DFT results

[r2SCAN+rVV10] fluorite CaF2, (311) facet, thickness t = 9.8 Å: theoretical electronic band gap = 6.60 eV [experiment: bulk CaF2 (Fm-3m): band gap 12.2 eV]
[r2SCAN+rVV10] orthorhombic CrCo (Pmma, No. 51), (001) facet, thickness t = 17.2 Å: theoretical electronic band gap = 0.00 eV
[PBEsol+DMFT] cubic Ba2LaRuO6 (Fm-3m, No. 225) (remark: not the ground state): theoretical electronic band gap = 1.40 eV
[r2SCAN] rhombohedral Zn3Al4Ga (R-3m, No. 166): theoretical electronic band gap = 0.00 eV
[r2SCAN] tetragonal PdZrAs2 (P4/nmm, No. 129), (100) facet, thickness t = 5.8 Å: theoretical electronic band gap = 0.00 eV
[r2SCAN+rVV10] trigonal Ca3N2 (P-3m1, No. 164): theoretical electronic band gap = 2.21 eV [experiment: Ca3N2 (α, anti-bixbyite, Ia-3): band gap 1.55 eV]
[HSE06] Pt4AuSn (P21/m), (001) surface, 6.9 Å film: theoretical electronic band gap = 0.00 eV
[HSE06] monoclinic YRuO4 (P2_1/c, No. 14), (001) facet, thickness t = 7.2 Å (remark: doubtful): theoretical electronic band gap = 0.32 eV